DFT results

With GGA-PBE, we obtain for trigonal Hg3SSeTe (P3m1) a mass density of 7.391 g/cc, an average nearest-neighbour interatomic distance of 2.684 Å, a cell parameter a of 4.461 Å, a cell length c of 10.96 Å and an average nearest-neighbor distance at the 4-coordinate Hg site of 2.738 Å.

Calculations on hexagonal MoWP2F2 (P-6m2) with PBE+D3(BJ) yield a mass density of 7.197 g/cc, an average nearest-neighbour interatomic distance of 2.404 Å, a cell parameter a of 2.805 Å, a cell length c of 12.86 Å and an average nearest-neighbor distance at the 3-coordinate F site of 2.298 Å.

Calculations on Al2InGaO6 (P-6m2) with GGA-PBEsol yield a mass density of 5.104 g/cc, an average nearest-neighbour interatomic distance of 1.974 Å, a cell parameter a of 3.251 Å, a cell length c of 11.89 Å and an average nearest-neighbor distance at the 6-coordinate Al site of 2.070 Å.

With GGA-PBEsol, we obtain for Ni3Pb2S2 (R-3m) a mass density of 9.060 g/cc, an average nearest-neighbour interatomic distance of 2.337 Å, a cell parameter a of 5.554 Å, a cell length c of 13.47 Å and an average nearest-neighbor distance at the 2-coordinate Ni site of 2.164 Å. Experimentally, it has a density of 8.87 g/cm³ (shandite, calculated from X-ray cell) and a = 5.576, c = 13.658 Å (shandite).

Calculations on orthorhombic zinc (Zn) (Fmmm) with GGA-PBEsol yield a mass density of 7.441 g/cc, an average nearest-neighbour interatomic distance of 2.577 Å, a cell parameter a of 2.577 Å, a lattice parameter b of 4.518 Å, a cell length c of 5.014 Å and an average nearest-neighbor distance at the 8-coordinate Zn site of 2.649 Å. Experiment gives Zn (hexagonal, P63/mmc) a density of 7.1 g/cm³.

With rev-vdW-DF2, we obtain for trigonal Sn3C2Ge (P3m1) a mass density of 6.258 g/cc, an average nearest-neighbour interatomic distance of 2.282 Å, a cell parameter a of 3.778 Å, a cell length c of 19.44 Å and an average distance from the Sn site to its first coordination shell of 2.264 Å.

With PBE+D3(BJ), we obtain for MoS2 (R-3m) a mass density of 5.258 g/cc, an average nearest-neighbour interatomic distance of 2.417 Å, a cell parameter a of 3.132 Å, a cell length c of 17.86 Å and a shortest distance between molybdenum and a neighbouring atom of 2.417 Å. In experiments on MoS2 (molybdenite, P63/mmc), the density is 5.06 g/cm³.

Calculations on trigonal Sn6CuPd5 (P-3m1) with DFT-LDA yield a mass density of 9.513 g/cc, an average nearest-neighbour interatomic distance of 2.671 Å, a cell parameter a of 4.026 Å, a cell length c of 16.27 Å and an average nearest-neighbor distance at the 8-coordinate Pd site of 2.706 Å.

Calculations on CoCuAl (F-43m) with GGA-PBEsol yield a mass density of 6.069 g/cc, an average nearest-neighbour interatomic distance of 2.368 Å, a cell parameter a of 5.469 Å and an average nearest-neighbor distance at the 4-coordinate Co site of 2.368 Å.

Calculations on NiAs-type MgS (P63/mmc) with GGA-PBEsol yield a mass density of 2.679 g/cc, an average nearest-neighbour interatomic distance of 2.595 Å, a cell parameter a of 3.629 Å, a cell length c of 6.128 Å and a shortest distance between magnesium and a neighbouring atom of 2.595 Å. Measurements on MgS (Fm-3m) find a density of 2.68 g/cm³ (pycnometry).

With GGA-PBE, we obtain for orthorhombic Cd5S4Se (Immm) a mass density of 5.963 g/cc, an average nearest-neighbour interatomic distance of 2.743 Å, a cell parameter a of 3.923 Å, a lattice parameter b of 5.559 Å, a cell length c of 19.64 Å and an average nearest-neighbor distance at the 6-coordinate Cd site of 2.778 Å.

Calculations on FeCoB (Cm) with GGA-PBE yield a mass density of 7.844 g/cc, an average nearest-neighbour interatomic distance of 2.113 Å, a cell parameter a of 7.151 Å, a lattice parameter b of 4.202 Å, a cell length c of 7.078 Å and an interaxial angle β in the conventional cell of 90.11 deg.